Computed values

Calculations on a sheet of HfZrSe4 (-2.4% uniaxial strain in its plane, at right angles to a shortest lattice vector) with GGA-PBE yield an EA of 5.11 eV.